DFT results

1. wurtzite GaN, Mn_Ga–V_Ga center, charge 0, spin 5/2, about Cs symmetry, nucleus: Mn with 4 N at 1.72 to 1.98 Å, part of the defect and with the most spin: DD-PBE0 on HSE06 geometries (remark: transition-metal guests' couplings missed their lab check; may be spin-contaminated; the orbital term is left out, and may be large) isotropic part of the manganese-55 hyperfine interaction -59.7 MHz, A_aniso(⁵⁵Mn) (A∥ = A_iso + 2A_aniso) -31.8 MHz